Simulation summary

PtCuAgZn in P4mm, #99 by HSE06 hybrid DFT => elastic tensor component C<sub>13</sub> 118.0 GPa, elastic tensor component C<sub>33</sub> 136.1 GPa, elastic tensor component C<sub>44</sub> 76.39 GPa, ν<sub>VRH</sub> 0.343, v<sub>L</sub> (polycrystal) 3.925 km/s, v<sub>t</sub> (polycrystal) 1.917 km/s
SrTaNO<sub>2</sub> in P4mm, #99 by DFT (PBEsol) => elastic tensor component C<sub>13</sub> 107.6 GPa, elastic tensor component C<sub>33</sub> 151.8 GPa, elastic tensor component C<sub>44</sub> 91.37 GPa, ν<sub>VRH</sub> 0.258, v<sub>L</sub> (polycrystal) 5.898 km/s, v<sub>t</sub> (polycrystal) 3.370 km/s
ordered Cd<sub>0.6</sub>Zn<sub>0.4</sub>Se<sub>0.2</sub>Te<sub>0.8</sub> in I-4m2, #119 by DFT (PBEsol) => elastic tensor component C<sub>13</sub> 39.41 GPa, elastic tensor component C<sub>33</sub> 60.54 GPa, elastic tensor component C<sub>44</sub> 22.66 GPa, ν<sub>VRH</sub> 0.336, v<sub>L</sub> (polycrystal) 3.461 km/s, v<sub>t</sub> (polycrystal) 1.721 km/s
NbRhPtPd in I-4m2, #119 by DFT (PBEsol) => elastic tensor component C<sub>13</sub> 209.6 GPa, elastic tensor component C<sub>33</sub> 384.3 GPa, elastic tensor component C<sub>44</sub> 147.9 GPa, orientationally averaged unscreened plasma frequency 4.524 eV, basal-plane Drude plasma energy ħω_p 4.348 eV, Drude plasma energy ħω_p along the c axis 4.856 eV